Al2AsBi in #160, (11-20) slab, 4.2 Å slab by DFT (PBEsol) → surface energy 0.45 J/m²
GaAlTeO6 in P-421m, (100) surface, 9.1 Å film by SevenNet-l3i5 (machine-learned potential) → surface energy 1.10 J/m²
TiPdGe in P31m, neutral Ge vacancy (next to 6 Pd and 3 Ti), 27-atom cell by PBE+rVV10L → electronic density of states near the Fermi level (within about 0.4 eV) 0.675 states/eV per atom
Ni2B in #140, (100) slab, 7.5 Å slab by DFT (r2SCAN) → electronic density of states near the Fermi level (within about 0.2 eV) 0.645 states/eV per atom
GeBiSbTe4 in R3m, sheet, 2 layers by r2SCAN+rVV10 (remark: doubtful) → EA 4.19 eV
ScTaO4 in #36 by DFT (PBEsol) → ΔE_f -3.13 eV/atom
Tl2SrPbI6 in #12 by revPBE → electron band mass 0.39 m₀
Pd3Ru in #194, neutral Pd antisite on the Ru site, in the ruthenium-rich limit, using a cell of 24 atoms by revTPSS (remark: doubtful: it includes the strain energy of another functional's geometry) → defect formation enthalpy ΔH_f -1.10 eV
SnGe3S2Se2 in Pm, neutral S interstitial, 32-atom cell, from the pure elements by r2SCAN+rVV10 → defect formation enthalpy ΔH_f 1.00 eV
Ga3PSb2 in #119, (100) slab, 8.5 Å slab by r2SCAN+D3(BJ) (remark: doubtful: it includes the strain energy of another functional's geometry) → surface energy 0.72 J/m²
Hf3ZrNb2C3N3 in #6 by PET-OMat-S (machine-learned potential) → mean atomic volume 11.9 Å³ per atom
ordered Sn0.5Ge0.5Se, sheet by DFT (LDA) (remark: doubtful: it includes the strain energy of another functional's geometry) → E_mix (reference: GeSe and SnSe sheets of the same type) 12.43 meV/atom